Simulation summary

When HfCp(NMe2)3 adsorbed on bare C54-TiSi2(001) (molecularly adsorbed at 0.64 per nm²) is calculated with r2SCAN+rVV10 (remark: partly dissociated, with a bond stretched by over 18%; the thin slab distorts; the surface is metastable, as it has a lower form; at best metastable, as a reacted form is lower in r2SCAN+rVV10), the largest Δd(Hf-C) on adsorption is 2.184 angstrom, the largest Δd(Hf-N) on adsorption is 0.209 angstrom and the largest Δd(C-H) on adsorption is 0.171 angstrom.